Simulation summary

Calculations on AuCsO₂ (C2/m, no. 12) with r²SCAN+rVV10 (remark: doubtful: it relaxed to a cell whose proportions differ from the given one's by over 8%) yield an atomic volume of 20.0 Å3/atom.